Calculated properties

Calculations on a Si dangling bond (backed by three Si, a centre of the Pb family) near the interface of SiO2 on Si(001) under 1.5% biaxial tension (E_F at VBM(Si), relative to H2 molecules, site 0.9 Å into Si from interface 1) with r2SCAN (remark: one site in one model; not checked against measurements) yield a formation energy relative to the H-passivated site (q = +1) of 1.42 eV, a formation energy relative to the H-passivated site (q = 0) of 1.12 eV and a formation energy relative to the H-passivated site (q = -1) of 1.66 eV.

With PBEsol, we obtain for the band of the antisymmetric N-H stretch of weakly hydrogen-bonded NH2 bonded to Si (one mode per cell) at the reacting site after the step N-H* + SiMe2(NMe2)2 → N-SiMe2(NMe2)* + HNMe2 on β-Si3N4(0001) with 6.0 NH2 and 6.0 NH per nm² (1.5 nm² cell) (remark: not checked against measurements; the product may have lower forms; rough, from few k-points) an integrated IR absorption intensity per cell, summed over both in-plane polarisations of 190 km/mol.

Calculations on an O atom (bonded to 3 In and 1 Zn; 3.27 Å from the defect) at an O vacancy (charge 0; the missing O was bonded to 1 In and 3 Zn; nearest metals In at 1.5 Å, Zn at 1.7 Å, Zn at 2.4 Å, Zn at 2.4 Å and In at 3.4 Å) in amorphous In-Zn-O with In:Zn = 1:1 with HSE06 on r2SCAN geometries (remark: such values missed their lab check; a learned potential made the glass) yield a ¹⁷O QCC (C_Q) of 2.03 MHz.

With optB88-vdW//rev-vdW-DF2, we obtain for the reaction C2H5* → CH3CH* + H* on Si-terminated NiSi2(111) (remark: not checked against measurements) a reaction energy with each species adsorbed separately of 1.03 eV.